{"formula": "amorphous Si3N4 with 4.3 NH2 and 4.3 NH per nm²", "case": "reaction RuO4 → RuO4* (in which the surface's Si-N bond parts) at a full inhibitor layer of 1,2,4-triazole (bound by triazole + NH2* → C2H2N3* + NH3; 3.4 per nm²), less one molecule per cell,, 1.16 nm² cell", "xc": "HSE06-D3(BJ)//r²SCAN+rVV10", "remark": "not checked against measurements; from a constrained structure, not a true saddle; its edge-sharing tetrahedra may be unusually reactive; one patch of a glass that a learned potential made; the slab has a lower form", "transition-state energy (relative to the separated reactants) [eV]": 2.25, "activation barrier (from the adsorbed state) [eV]": 2.87, "shift of the transition-state energy by the inhibitor (inhibited less uninhibited surface, each at its best site) [eV]": 1.69}
{"formula": "glassy SiO2", "case": "reaction Si-O + HCl → Si-Cl + H-O of one molecule with one Si-O bond, single typical site: bond length 1.62 Å, Si under attack with 4 O neighbors, departing O with 2 Si neighbors and a bond angle of 142°", "xc": "r²SCAN+rVV10", "remark": "barely checked against measurements; a learned potential made the glass; probably about 0.2 eV too low, to judge by coupled cluster on molecules", "transition-state energy (relative to the free gas and the empty glass) [eV]": 1.65, "activation barrier (from the molecule's lowest state beside the bond) [eV]": 2.01}
{"formula": "Ru(0001) (clean surface)", "case": "reaction Hf(NMe2)4 → C8H23HfN4* + H* (by C-H scission; Hf(NMe2)4 = tetrakis(dimethylamido)hafnium) at a full inhibitor layer of methoxytrimethylsilane (bound by SiMe3(OMe) → SiC4H11O* + ½ H2; 2.5 per nm²), 1.57 nm² periodic slab model", "xc": "r²SCAN+rVV10", "remark": "not checked against measurements", "transition-state energy (relative to the separated reactants) [eV]": 0.18, "activation barrier (from the adsorbed state) [eV]": 0.91, "shift of the transition-state energy by the inhibitor (inhibited less uninhibited surface, each at its best site) [eV]": 3.75, "reaction energy (from the separated reactants to the adsorbed products) [eV]": -0.44}
{"formula": "W(110) (clean surface)", "case": "reaction Ru(EtCp)2 → Ru(EtCp)* + EtCp* (Ru(EtCp)2 = bis(ethylcyclopentadienyl)ruthenium) at a full inhibitor layer of ethanol (bound by EtOH → C2H5O* + ½ H2; 6.7 per nm²), 1.48 nm² periodic slab model", "xc": "optB88-vdW//r²SCAN+rVV10", "remark": "not checked against measurements; from a constrained structure, not a true saddle; the inhibitors move aside, over an unknown barrier", "transition-state energy (relative to the separated reactants) [eV]": 7.04, "activation barrier (from the adsorbed state) [eV]": 7.87, "shift of the transition-state energy by the inhibitor (inhibited less uninhibited surface, each at its best site) [eV]": 9.80}
{"formula": "amorphous HfO2 with 6.7 OH/nm²", "case": "reaction O-H* + HfCp2Me2 → O-Hf(C5H5)Me2* + CpH (HfCp2Me2 = bis(cyclopentadienyl)dimethylhafnium) at a full inhibitor layer of bis(dimethylamino)dimethylsilane (bound by SiMe2(NMe2)2 + H* → SiC4H12N* + C2H7N; 1.7 per nm²), less one molecule per cell,, 1.19 nm² periodic slab model", "xc": "optB88-vdW//r²SCAN+rVV10", "remark": "not checked against measurements; from a constrained structure, not a true saddle; one patch of a glass that a learned potential made", "transition-state energy (relative to the separated reactants) [eV]": 0.51, "activation barrier (from the adsorbed state) [eV]": 1.87, "shift of the transition-state energy by the inhibitor (inhibited less uninhibited surface, each at its best site) [eV]": 0.60}
{"formula": "amorphous Al2O3 with 7.2 OH per nm²", "case": "reaction [C3H7O]* + MoO2Cl2 → Cl* + [C3H7O]MoO2Cl at a full inhibitor layer of isopropanol (bound by iPrOH + OH* → C3H7O* + H2O; 3.6 per nm²), less one molecule per cell,, 1.11 nm² cell", "xc": "HSE06-D3(BJ)//r²SCAN+rVV10", "remark": "not checked against measurements; an unconfirmed saddle; one patch of a glass that a learned potential made; the slab has a lower form", "transition-state energy (relative to the separated reactants) [eV]": -0.42, "activation barrier (from the adsorbed state) [eV]": 0.91}